First-principles data

Crystal  Space group  Method  Energy of mixing from Si3Ge and Sn3Ge in the C2/m structure [meV/atom]
ordered Sn0.375Si0.375Ge0.25  Cm, No. 8  HSE06  89.65